First-principles data

strontium nickel germanide (SrNiGe2) (space group Cmmm, no. 65), (100) surface plane, 8.3 Å thick | r2SCAN (remark: doubtful: the cells may differ in a second way, such as a distortion that only some of them made, so their differences needn't come from the stated change) | surface energy: 0.87 J/m2